Calculated properties

crystal  symmetry  system  theory  remark  work function [eV]  measured
HgIn2  -  (100)-oriented slab, about 9 Å thick  vdW-DF-cx  -  3.65  -
AuCu3Sn4 (010)  #12  8.4 Å film  RPBE  -  4.23  -
SnS2  Pa-3  (110) surface, 9.0 Å film  PW91  -  5.46  SnS2 (phase not stated): work function = 4.81 eV (single crystal, 300 K, slight surface contamination, photoemission)
Mg2ZnPd  Fm-3m  (110) surface, 6.9 Å film  rev-vdW-DF2  -  4.11  -
NiSi  -  (001)-oriented slab, about 8 Å thick, with Ge for the outermost Si  PBEsol  -  4.59  -
NiCu (11-20)  #187  4.9 Å film  PBEsol  -  4.67  -
MnFeNi (11-20)  #156  6.1 Å film  PBEsol  doubtful  4.55  -
rock-salt ZrC (001)  #225  7.1 Å film  WC  -  3.89  ZrC (Fm-3m): work function = 3.8 eV
CuO (101)  #131  10.3 Å film  LDA  -  5.86  CuO (tenorite, C2/c): work function = 5.3 eV
AgCdIn (110)  #69  7.0 Å film  AM05  -  3.91  -
OsRuAl4  C2/m  (100) surface, 12.5 Å film  HSE06  doubtful: the k-mesh, or the interpolation on it, may be too coarse  2.94  -
RuRhAl2 (110)  #123  4.2 Å film  PW91  -  4.77  -